Computed values

When ZnRu2O6 in P42/mnm is calculated with r²SCAN, the largest local moment is 1.25 Bohr magnetons, the magnetization is 0.00 T and the ferromagnetic stabilization energy relative to the lowest competing magnetic order is -167.1 meV per magnetic atom.
We ran r2SCAN+rVV10 on Si(TeO3)2 in P21 and found that its mass density is 5.53 g/cm³, its E_compound − E_competing phases is 113 meV per atom and its crystal binding energy relative to isolated atoms is 4.64 eV/atom.
When CoNi in R-3m (double counting: fixed, kelvin: 600) is calculated with PBEsol+DMFT at 600 K with a fixed double counting, paramagnetic, the gap in the paramagnetic DMFT spectral function is 0.0 eV, the mass enhancement m*/m from DFT+DMFT is 2.1, the Sommerfeld constant per formula unit calculated within DMFT is 31.7 mJ/(mol K²), the maximum single-axis long-lived local moment of the paramagnetic phase from DMFT is 0.9 Bohr magnetons and the maximum root-mean-square z component of the instantaneous local moment in DMFT is 1.65 Bohr magnetons.
When Mn2WO5 in I41/amd is calculated with r2SCAN+U, the mass density is 5.38 g/cm³ and the E_compound − E_competing phases is 143 meV per atom.
We ran GGA-PBE on LaFe2Co2 in I4/mmm and found that its atomic volume is 16.1 Å3/atom.
We ran GGA-PBE on double perovskite Cs2NaMoCl6 in Fm-3m and found that its atomic volume is 29.7 Å3/atom.
When NH4FeCl4 in I41/a is calculated with r2SCAN+rVV10, the total magnetic moment per atom is 0.00 μ_B/atom.
We ran r2SCAN+rVV10 on LiAl2SbN4 in Pc and found that its total magnetic moment per atom is 0.00 μ_B/atom.
We ran an optimally tuned hybrid (PBE-based) on YScO3 in Pnma and found that its tuned fraction of short-range exact exchange is 27.0 % and its quadratic spread of the Wannier function used to tune the functional is 1.18 Å².
We ran r²SCAN on Pb4Cu3MnO12 in R3 and found that its largest local moment is 2.52 Bohr magnetons, its magnetization is 0.00 T and its ferromagnetic stabilization energy relative to the lowest competing magnetic order is -4 meV per magnetic atom.
When CsSrSb in P4/nmm is calculated with HSEsol, the formation energy from the elements is -0.92 eV/atom.
We ran r2SCANh on CuFeO(AsO4) in C2/c and found that its total magnetic moment per atom is 0.00 μ_B/atom.